Simulation summary

crystal; system; theory; remark; result
amorphous InGaZnO4 with a low mass density of 5.53 g cm⁻³; "Zn atom (neighbours O at 1.87, 1.91, 2.09 and 2.35 Å; H at 1.82 Å; nearest metal Ga at 3.08 Å; 1.82 Å from the defect) at interstitial H (charge 0; as H on metal; nearest metals Zn at 1.8 Å, Zn at 1.8 Å, Zn at 3.4 Å, Zn at 3.4 Å and Ga at 3.5 Å)"; DFT (r2SCAN); "a learned potential made the glass; this form is never the stable one in HSE06"; "N_s↑ − N_s↓ in the atom's PAW sphere -0.011 electrons; p-projected spin density integrated over the atomic PAW sphere 0.010 electrons; d-orbital spin population in the atom's PAW sphere 0.064 electrons"
amorphous InGaZnO_x (In/Ga/Zn molar ratio 3/2/1); "O atom (neighbours Ga at 1.87 Å (which has 3 O), Zn at 1.91 Å (4 O), Zn at 1.98 Å (4 O), In at 2.44 Å (6 O); 3.86 Å from the defect) at an O vacancy (charge +1; the missing O was bonded to 1 In and 2 Ga; nearest metals In at 2.1 Å, Ga at 2.2 Å, Ga at 2.4 Å, Ga at 3.2 Å and In at 3.8 Å)"; DFT (r2SCAN); "a learned potential made the glass; this form is never the stable one in HSE06"; "N_s↑ − N_s↓ in the atom's PAW sphere 0.004 electrons; p-projected spin density integrated over the atomic PAW sphere 0.043 electrons"
amorphous InGaZnO_x (In/Ga/Zn molar ratio 1/3/2); "Ga atom (neighbours O at 1.87, 1.89 and 1.89 Å; nearest metal Ga at 2.72 Å; 1.98 Å from the defect) with the most spin in its sphere at an O vacancy holding one H (charge 0; as H on metal; the missing O was bonded to 3 Ga; nearest metals Ga at 1.7 Å, Ga at 2.0 Å, Ga at 2.1 Å, Ga at 3.4 Å and Ga at 3.6 Å)"; DFT (r2SCAN); "a learned potential made the glass; this form is never the stable one in HSE06"; "N_s↑ − N_s↓ in the atom's PAW sphere 0.091 electrons; p-projected spin density integrated over the atomic PAW sphere 0.096 electrons; d-orbital spin population in the atom's PAW sphere 0.012 electrons"
amorphous InGaZnO_x (In/Ga/Zn molar ratio 2/1/1); "In atom (neighbours O at 2.04, 2.10, 2.11 and 2.18 Å; nearest metal Zn at 2.94 Å; 2.47 Å from the defect) at an O vacancy (charge +1; the missing O was bonded to 3 In and 1 Zn; nearest metals In at 2.1 Å, Zn at 2.2 Å, In at 2.3 Å, In at 2.5 Å and Ga at 3.3 Å)"; DFT (r2SCAN); "a learned potential made the glass; it may ionize in a larger cell; this form is never the stable one in HSE06"; "N_s↑ − N_s↓ in the atom's PAW sphere 0.010 electrons; p-projected spin density integrated over the atomic PAW sphere 0.002 electrons; d-orbital spin population in the atom's PAW sphere 0.000 electrons"
amorphous InGaZnO_x (In/Ga/Zn molar ratio 1/1/4); "In atom (neighbours O at 2.11, 2.18, 2.21, 2.21, 2.22 and 2.53 Å; nearest metal Zn at 2.91 Å; 3.64 Å from the defect) at an O vacancy holding one H (charge 0; as H on metal; the missing O was bonded to 2 In and 2 Zn; nearest metals In at 1.9 Å, In at 2.2 Å, Zn at 2.3 Å, Zn at 2.5 Å and In at 3.5 Å)"; DFT (r2SCAN); "a learned potential made the glass; it may ionize in a larger cell; this form is never the stable one in HSE06"; "N_s↑ − N_s↓ in the atom's PAW sphere 0.001 electrons; p-projected spin density integrated over the atomic PAW sphere 0.001 electrons; d-orbital spin population in the atom's PAW sphere 0.000 electrons"
amorphous Ga-Zn-O with Ga:Zn = 5:1; "Ga atom (neighbours O at 1.82, 1.85, 1.87 and 1.87 Å; nearest metal Ga at 3.02 Å; 4.5 Å from the defect) at an O vacancy holding one H (charge 0; as H on metal; the missing O was bonded to 2 Ga and 1 Zn; nearest metals Ga at 1.8 Å, Zn at 2.0 Å, Ga at 2.2 Å, Ga at 2.6 Å and Ga at 2.8 Å)"; HSE06 on r2SCAN geometries; "a learned potential made the glass; this form is never the stable one in HSE06"; "N_s↑ − N_s↓ in the atom's PAW sphere 0.004 electrons; p-projected spin density integrated over the atomic PAW sphere 0.003 electrons; d-orbital spin population in the atom's PAW sphere 0.001 electrons"
amorphous InGaZnO_x (In/Ga/Zn molar ratio 2/3/1); "Ga atom (neighbours O at 1.84, 1.84 and 1.94 Å; nearest metal Ga at 3.14 Å; 1.8 Å from the defect) with the most spin in its sphere at an O vacancy (charge +1; the missing O was bonded to 2 In and 1 Ga; nearest metals Ga at 1.8 Å, In at 2.5 Å, In at 2.5 Å, Zn at 2.9 Å and Ga at 3.0 Å)"; HSE06 on r2SCAN geometries; "a learned potential made the glass; it may ionize in a larger cell; this form is never the stable one in HSE06"; "N_s↑ − N_s↓ in the atom's PAW sphere 0.137 electrons; p-projected spin density integrated over the atomic PAW sphere 0.100 electrons; d-orbital spin population in the atom's PAW sphere 0.008 electrons"
amorphous InGaZnO_x (In/Ga/Zn molar ratio 1/3/6); "In atom (neighbours O at 2.11, 2.12, 2.15 and 2.21 Å; nearest metal Ga at 3.24 Å; 2.31 Å from the defect) with the most spin in its sphere at an O vacancy (charge +1; the missing O was bonded to 3 In and 1 Zn; nearest metals In at 2.3 Å, Zn at 2.5 Å, In at 2.5 Å, In at 2.6 Å and In at 3.0 Å)"; HSE06 on r2SCAN geometries; "a learned potential made the glass; it may ionize in a larger cell; this form is never the stable one in HSE06"; "N_s↑ − N_s↓ in the atom's PAW sphere 0.116 electrons; p-projected spin density integrated over the atomic PAW sphere 0.034 electrons; d-orbital spin population in the atom's PAW sphere 0.009 electrons"
amorphous In-Ga-O with In:Ga = 1:1; "Ga atom (neighbours O at 1.81, 1.83 and 1.90 Å; nearest metal Ga at 2.88 Å; 1.77 Å from the defect) with the most spin in its sphere at an O vacancy (charge +1; the missing O was bonded to 1 In and 2 Ga; nearest metals Ga at 1.8 Å, Ga at 1.9 Å, In at 2.3 Å, In at 3.5 Å and Ga at 3.6 Å)"; HSE06 on r2SCAN geometries; "a learned potential made the glass; this form is never the stable one in HSE06"; "N_s↑ − N_s↓ in the atom's PAW sphere 0.058 electrons; p-projected spin density integrated over the atomic PAW sphere 0.084 electrons; d-orbital spin population in the atom's PAW sphere 0.014 electrons"
amorphous Ga-Zn-O with Ga:Zn = 1:1; "Ga atom (neighbours O at 1.83, 1.86, 1.86 and 1.87 Å; nearest metal Zn at 2.90 Å; 2.58 Å from the defect) at interstitial H (charge 0; as H on metal; nearest metals Zn at 1.7 Å, Zn at 2.4 Å, Ga at 2.6 Å, Zn at 2.9 Å and Ga at 3.0 Å)"; DFT (r2SCAN); "a learned potential made the glass; this form is never the stable one in HSE06"; "N_s↑ − N_s↓ in the atom's PAW sphere -0.001 electrons; p-projected spin density integrated over the atomic PAW sphere -0.002 electrons; d-orbital spin population in the atom's PAW sphere 0.000 electrons"
amorphous In-Ga-O with In:Ga = 1:2; "O atom (neighbours Ga at 1.81 Å (which has 4 O), In at 2.05 Å (6 O), In at 2.09 Å (3 O); 3.72 Å from the defect) at an O vacancy holding one H (charge 0; as H on metal; the missing O was bonded to 2 In and 1 Ga; nearest metals Ga at 1.8 Å, In at 2.2 Å, In at 2.3 Å, Ga at 3.0 Å and Ga at 3.4 Å)"; DFT (r2SCAN); "a learned potential made the glass; this form is never the stable one in HSE06"; "N_s↑ − N_s↓ in the atom's PAW sphere 0.008 electrons; p-projected spin density integrated over the atomic PAW sphere 0.069 electrons"
amorphous InGaZnO_x (In/Ga/Zn molar ratio 4/1/1); "H atom (neighbours Zn at 1.81 Å (which has 4 O); nearest O at 1.86 and 2.51 Å) with the most spin in its sphere at interstitial H (charge 0; as H on metal; nearest metals Zn at 1.8 Å, Zn at 2.3 Å, Zn at 2.3 Å, Ga at 2.3 Å and Ga at 2.5 Å)"; DFT (r2SCAN); "a learned potential made the glass; the structure isn't a minimum in HSE06; this form is never the stable one in HSE06"; N_s↑ − N_s↓ in the atom's PAW sphere 0.234 electrons
amorphous In-Ga-Zn oxide (In:Ga:Zn = 5:1:6); "Zn atom (neighbours O at 1.95, 1.98 and 2.08 Å; nearest metal Zn at 2.77 Å; 1.77 Å from the defect) with the most spin in its sphere at an O vacancy (charge +1; the missing O was bonded to 1 In, 1 Ga and 2 Zn; nearest metals Zn at 1.8 Å, Zn at 1.8 Å, In at 2.6 Å, Ga at 2.9 Å and Zn at 3.5 Å)"; LAK on r2SCAN geometries; "a learned potential made the glass; it may ionize in a larger cell; this form is never the stable one in HSE06"; "N_s↑ − N_s↓ in the atom's PAW sphere 0.059 electrons; p-projected spin density integrated over the atomic PAW sphere 0.052 electrons; d-orbital spin population in the atom's PAW sphere 0.005 electrons"
amorphous Ga-Zn-O with Ga:Zn = 1:2; "Ga atom (neighbours O at 1.86, 1.93, 1.98 and 1.99 Å; nearest metal Ga at 2.83 Å; 1.75 Å from the defect) with the most spin in its sphere at an O vacancy (charge +1; the missing O was bonded to 1 Ga and 2 Zn; nearest metals Ga at 1.8 Å, Zn at 2.1 Å, Zn at 2.3 Å, Zn at 3.2 Å and Ga at 3.4 Å)"; HSE06 on r2SCAN geometries; "a learned potential made the glass; it may ionize in a larger cell; this form is never the stable one in HSE06"; "N_s↑ − N_s↓ in the atom's PAW sphere 0.084 electrons; p-projected spin density integrated over the atomic PAW sphere 0.059 electrons; d-orbital spin population in the atom's PAW sphere 0.011 electrons"
non-crystalline Ga2O3; "Ga atom (neighbours O at 1.84, 1.85 and 1.89 Å; nearest metal Ga at 3.17 Å; 3.75 Å from the defect) with the most spin in its sphere at an O vacancy holding two H (charge +1; as one H on metal and a hydroxyl; the missing O was bonded to 3 Ga; nearest metals Ga at 2.0 Å, Ga at 2.2 Å, Ga at 2.6 Å, Ga at 2.7 Å and Ga at 2.9 Å)"; DFT (r2SCAN); "a learned potential made the glass; this form is never the stable one in HSE06"; "N_s↑ − N_s↓ in the atom's PAW sphere 0.147 electrons; p-projected spin density integrated over the atomic PAW sphere 0.133 electrons; d-orbital spin population in the atom's PAW sphere 0.002 electrons"
amorphous InGaZnO_x (In/Ga/Zn molar ratio 1/2/1); "O atom (neighbours Ga at 1.90 Å (which has 3 O), Ga at 1.91 Å (5 O), Zn at 2.09 Å (5 O), In at 2.28 Å (6 O); 2.95 Å from the defect) at an O vacancy (charge +1; the missing O was bonded to 2 Ga and 1 Zn; nearest metals Ga at 1.7 Å, Zn at 2.0 Å, Ga at 2.6 Å, Zn at 3.4 Å and Ga at 3.5 Å)"; HSE06 on r2SCAN geometries; "a learned potential made the glass; this form is never the stable one in HSE06"; "N_s↑ − N_s↓ in the atom's PAW sphere 0.005 electrons; p-projected spin density integrated over the atomic PAW sphere 0.036 electrons"
amorphous In-Zn oxide (In:Zn = 1:2); "In atom (neighbours O at 2.06, 2.08, 2.14, 2.22 and 2.25 Å; nearest metal Zn at 2.97 Å; 4.18 Å from the defect) at an O vacancy (charge +1; the missing O was bonded to 1 In and 2 Zn; nearest metals Zn at 1.9 Å, Zn at 1.9 Å, In at 2.1 Å, Zn at 3.3 Å and Zn at 3.4 Å)"; LAK on r2SCAN geometries; "a learned potential made the glass; this form is never the stable one in HSE06"; "N_s↑ − N_s↓ in the atom's PAW sphere 0.000 electrons; p-projected spin density integrated over the atomic PAW sphere 0.000 electrons; d-orbital spin population in the atom's PAW sphere 0.000 electrons"
amorphous InGaZnO_x (In/Ga/Zn molar ratio 10/1/1); "In atom (neighbours O at 2.00, 2.10, 2.20, 2.22 and 2.30 Å; nearest metal In at 3.18 Å; 2.34 Å from the defect) at an O vacancy (charge +1; the missing O was bonded to 3 In and 1 Ga; nearest metals Ga at 1.9 Å, In at 2.3 Å, In at 2.5 Å, In at 2.8 Å and In at 3.5 Å)"; LAK on r2SCAN geometries; "a learned potential made the glass; this form is never the stable one in HSE06"; "N_s↑ − N_s↓ in the atom's PAW sphere 0.003 electrons; p-projected spin density integrated over the atomic PAW sphere 0.014 electrons; d-orbital spin population in the atom's PAW sphere 0.010 electrons"
amorphous In-Zn-O with In:Zn = 5:1; "In atom (neighbours O at 2.01, 2.11, 2.12, 2.14 and 2.21 Å; nearest metal In at 3.15 Å; 5.15 Å from the defect) at an O vacancy (charge +1; the missing O was bonded to 1 In and 2 Zn; nearest metals Zn at 1.8 Å, In at 2.0 Å, Zn at 2.3 Å, In at 3.1 Å and In at 3.6 Å)"; HSE06 on r2SCAN geometries; "a learned potential made the glass; it may ionize in a larger cell; this form is never the stable one in HSE06"; "N_s↑ − N_s↓ in the atom's PAW sphere 0.002 electrons; p-projected spin density integrated over the atomic PAW sphere 0.002 electrons; d-orbital spin population in the atom's PAW sphere 0.001 electrons"
amorphous Ga-Zn-O with Ga:Zn = 1:5; "H atom (neighbours Zn at 1.66 Å (which has 3 O), Zn at 1.72 Å (3 O); nearest O at 2.69 and 2.71 Å) at an O vacancy holding one H (charge 0; as H on metal; the missing O was bonded to 5 Zn; nearest metals Zn at 2.0 Å, Zn at 2.2 Å, Zn at 2.2 Å, Zn at 2.4 Å and Zn at 2.4 Å)"; LAK on r2SCAN geometries; "a learned potential made the glass; it may ionize in a larger cell; this form is never the stable one in HSE06"; N_s↑ − N_s↓ in the atom's PAW sphere 0.012 electrons
amorphous InGaZnO_x (In/Ga/Zn molar ratio 3/1/2); "Ga atom (neighbours O at 1.85, 1.94, 1.97, 1.99 and 2.04 Å; nearest metal Ga at 2.84 Å; 4.25 Å from the defect) at an O vacancy holding one H (charge 0; as H on metal; the missing O was bonded to 3 In and 1 Ga; nearest metals Zn at 1.7 Å, Ga at 1.8 Å, In at 2.5 Å, Zn at 2.9 Å and Zn at 3.5 Å)"; LAK on r2SCAN geometries; "a learned potential made the glass; this form is never the stable one in HSE06"; "N_s↑ − N_s↓ in the atom's PAW sphere 0.002 electrons; p-projected spin density integrated over the atomic PAW sphere 0.002 electrons; d-orbital spin population in the atom's PAW sphere 0.000 electrons"
amorphous In-Zn-O with In:Zn = 1:5; "In atom (neighbours O at 2.13, 2.15, 2.18, 2.18, 2.22 and 2.24 Å; nearest metal Zn at 2.97 Å; 2.58 Å from the defect) at interstitial H (charge 0; as H on metal; nearest metals Zn at 1.7 Å, Zn at 2.2 Å, Zn at 2.6 Å, In at 2.6 Å and Zn at 2.6 Å)"; LAK on r2SCAN geometries; "a learned potential made the glass; this form is never the stable one in HSE06"; "N_s↑ − N_s↓ in the atom's PAW sphere -0.002 electrons; p-projected spin density integrated over the atomic PAW sphere -0.004 electrons; d-orbital spin population in the atom's PAW sphere -0.001 electrons"
amorphous In-Ga-Zn oxide (In:Ga:Zn = 4:2:3); "Ga atom (neighbours O at 1.82, 1.85 and 1.87 Å; nearest metal In at 3.10 Å; 1.72 Å from the defect) with the most spin in its sphere at an O vacancy (charge +1; the missing O was bonded to 1 In, 1 Ga and 1 Zn; nearest metals Ga at 1.7 Å, In at 2.3 Å, Zn at 2.4 Å, In at 2.9 Å and Zn at 3.2 Å)"; LAK on r2SCAN geometries; "a learned potential made the glass; it may ionize in a larger cell; this form is never the stable one in HSE06"; "N_s↑ − N_s↓ in the atom's PAW sphere 0.091 electrons; p-projected spin density integrated over the atomic PAW sphere 0.090 electrons; d-orbital spin population in the atom's PAW sphere 0.006 electrons"
amorphous InGaZnO_x (In/Ga/Zn molar ratio 1/4/1); "O atom (neighbours Ga at 1.94 Å (which has 4 O), Ga at 2.00 Å (4 O), Ga at 2.01 Å (4 O); 1.81 Å from the defect) at an O vacancy (charge +1; the missing O was bonded to 3 Ga; nearest metals Ga at 1.8 Å, Ga at 2.0 Å, Ga at 2.2 Å, Zn at 2.9 Å and Ga at 2.9 Å)"; DFT (r2SCAN); "a learned potential made the glass; it may ionize in a larger cell; this form is never the stable one in HSE06"; "N_s↑ − N_s↓ in the atom's PAW sphere 0.012 electrons; p-projected spin density integrated over the atomic PAW sphere 0.027 electrons"
amorphous In-Ga-O with In:Ga = 1:5; "O atom (neighbours Ga at 1.89 Å (which has 4 O), Ga at 1.95 Å (3 O), Ga at 2.02 Å (5 O); 2.61 Å from the defect) at an O vacancy (charge +1; the missing O was bonded to 3 Ga; nearest metals Ga at 1.8 Å, Ga at 2.2 Å, Ga at 2.2 Å, Ga at 2.7 Å and Ga at 3.4 Å)"; DFT (r2SCAN); "a learned potential made the glass; this form is never the stable one in HSE06"; "N_s↑ − N_s↓ in the atom's PAW sphere 0.009 electrons; p-projected spin density integrated over the atomic PAW sphere 0.049 electrons"
amorphous InGaZnO_x (In/Ga/Zn molar ratio 1/1/2); "O atom (neighbours In at 2.07 Å (which has 3 O), In at 2.08 Å (6 O), In at 2.13 Å (6 O); 3.4 Å from the defect) at an O vacancy holding one H (charge 0; as H on metal; the missing O was bonded to 3 In and 1 Zn; nearest metals Zn at 1.9 Å, In at 2.2 Å, In at 2.8 Å, In at 3.4 Å and Zn at 3.8 Å)"; LAK on r2SCAN geometries; "a learned potential made the glass; this form is never the stable one in HSE06"; "N_s↑ − N_s↓ in the atom's PAW sphere 0.007 electrons; p-projected spin density integrated over the atomic PAW sphere 0.092 electrons"